In experiments on Pd (fcc, Fm-3m), the mean surface energy is 2.1 J/m². At the EAM (force field) level, the (111) surface of Pd [Fm-3m] (9.0 Å film) shows a specific surface energy of 1.22 J m⁻².

At the r2SCAN meta-GGA level, a (10-10) slab of Sn₂AuPd [P-3m1] (11.0 Å slab) (remark: doubtful: it includes the strain energy of another functional's geometry) shows a specific surface energy of 0.80 J m⁻².

At the GGA-PBE level, a (010) slab of SnZnHf₄ [C2/m] (7.3 Å slab) (remark: doubtful: it includes the strain energy of another functional's geometry) shows a specific surface energy of 1.75 J m⁻².

At the GGA-PBE level, a (110) slab of AlInCuMn [P4mm] (8.4 Å slab) shows a specific surface energy of 0.92 J m⁻².

At the PET-OMat-S (machine-learned potential) level, a (101) slab of Mn₂BaP₂ [I4/mmm] (7.3 Å slab) shows a specific surface energy of 1.07 J m⁻².

According to PET-OMAD-S+D3(BJ) (machine-learned potential), a (110) slab of zinc-blende AlP [F-43m] (5.8 Å slab) has a specific surface energy of 1.34 J m⁻².

Experiment gives Ti (P63/mmc) a mean surface energy of 1.7 J/m². According to GGA-PBEsol, the (11-20) surface of α-Ti [P63/mmc] (10.3 Å film) (remark: doubtful: it includes the strain energy of another functional's geometry) has a specific surface energy of 2.10 J m⁻².

At the GGA-PBE level, a (111) slab of L12 ZnPt₃ (8.9 Å slab) (remark: doubtful: it includes the strain energy of another functional's geometry) shows a specific surface energy of 1.33 J m⁻².

At the GGA-PBE level, a (10-10) slab of wurtzite CdS (7.3 Å slab) shows a specific surface energy of 0.31 J m⁻².

According to SevenNet-0 (machine-learned potential), a (11-20) slab of MgCd₂S₃ [P3m1] (4.1 Å slab) has a specific surface energy of 0.35 J m⁻².

At the revPBE level, a (110) slab of cubic BP (9.6 Å slab) shows a specific surface energy of 1.85 J m⁻².

At the r2SCAN meta-GGA level, a (001) slab of ZrGe [Fm-3m] (21.6 Å slab) (remark: doubtful: it includes the strain energy of another functional's geometry) shows a specific surface energy of 0.96 J m⁻².

At the PW91 level, a (001) slab of galena (PbS) [Fm-3m] (14.8 Å slab) (remark: doubtful: it includes the strain energy of another functional's geometry) shows a specific surface energy of 0.22 J m⁻².

At the MACE-MPA-0 (machine-learned potential) level, a (100) slab of GeSiN₂O [P2₁] (9.6 Å slab) shows a specific surface energy of 1.59 J m⁻².

According to GGA-PBEsol, a (10-10) slab of Hf₂S [P6₃/mmc] (8.7 Å slab) has a specific surface energy of 2.25 J m⁻².

At the GGA-PBEsol level, a (11-20) slab of AgCd [P-6m2] (6.0 Å slab) shows a specific surface energy of 0.86 J m⁻².